Computed values

Formula, Symmetry, Case, Theory, Density of states within about 0.2 eV of the Fermi level [states/eV per atom]
CoNiSi2, Pmn21, on the lattice of PtNiSi2, optB88-vdW, 0.431